Task: estimate the optB88-vdW//PBE0-D3(BJ) result for the gas-phase reaction Al(CH3CH(CH2)CH3)2(EtCp) → Al(CH3CH(CH2)CH3)(EtCp)(CH3) + CH3CHCH2 (remark: the same calculation in ωB97M-V missed its lab check on main-group barriers; a bond opens before this saddle, over an unknown barrier).
Answer: single-step activation enthalpy at 298 K 151.0 kJ mol⁻¹

Task: estimate the r2SCAN-D4//ωB97X-D3(BJ) result for the gas-phase addition RuO4 + H2 → RuH(O)3(OH) (remark: not checked against measurements).
Answer: enthalpy of activation at 298 K (singlet pathway, from separated reactants) 226.6 kJ mol⁻¹